First-principles data

| compound | symmetry | case | theory | calculated band gap [eV] | measured |
|---|---|---|---|---|---|
| CoIr$_{4}$Zn | P4/mmm | - | rVV10 | 0.0 | - |
| murdochite-type Mg$_{6}$MnO$_{8}$ | - | +0.5% uniaxial strain along [001] | LDA | 2.0 | - |
| C6H8In2O4 | P-1 | - | DD-r2SCANH | 5.4 | - |
| Ba3CaLa2N4 | Pm | - | WC | 0.0 | - |
| AuInSn | C2/m | - | HSE06 | 0.0 | - |
| O$_{2}$Sr | Pnma | - | LDA | 2.4 | - |
| ordered TiSe$_{0.25}$Te$_{1.75}$ | Pm | - | rev-vdW-DF2 | 0.0 | - |
| AlN | - | +3% shear strain between [1-100] and [11-20] | HSE06 | 5.6 | unstrained AlN (wurtzite, P63mc): band gap 6.0 eV (300 K) |
| Al$_{3}$AsInP$_{2}$Sb | Cm | +1% biaxial strain in the (100) plane | HSE06 | 1.5 | - |
| Sr2NiCu | P63/mmc | - | vdW-DF2 | 0.0 | - |
| LuVPO | Pmma | -1% biaxial strain in the (100) plane | HSEsol | 1.0 | - |
| IrNbPb | F$\bar{4}$3m | - | WC | 0.7 | - |
| AlB$_{2}$BiO$_{6}$ | C2 | +2.25% shear strain between [100] and [010] | PBE0@PBE | 6.3 | - |
| TaTiRu2 | Pmma | +1.5% biaxial strain in the (010) plane, other dimensions held | r2SCAN | 0.0 | - |
| B$_{2}$MoNb | Amm2 | - | r2SCAN+SOC | 0.0 | - |
| AlCu$_{5}$Ni$_{6}$ | Immm | -2% uniaxial strain along [010] | EV93 | 0.0 | - |
| Ti3NbRu2 | P4/mmm | - | LDA | 0.0 | - |
| Mn$_{3}$NbTe$_{4}$ | P$\bar{4}$3m | - | PBEsol+DMFT | 0.0 | - |
| O$_{4}$Pb$_{3}$ | Pbam | +1% biaxial strain in the (001) plane | optB88-vdW | 1.2 | unstrained O4Pb3 (red lead, P42/mbc): band gap 2.14 eV |
| NbSnPtTe6 | R3 | -2% biaxial strain in the (0001) plane | HSE06 | 0.0 | - |
| Cl$_{5}$LiSn$_{2}$ | P1 | +2% biaxial strain in the (001) plane | HSE12 | 3.5 | - |
| Ag$_{3}$La$_{2}$SrZn$_{3}$ | P$\bar{6}$2m | - | r2SCAN | 0.0 | - |
| BeCdO$_{4}$Sn | P$\bar{4}$2c | - | HSE06 | 2.7 | - |
| AgPd$_{2}$Sr$_{2}$ | C2/c | - | rVV10 | 0.0 | - |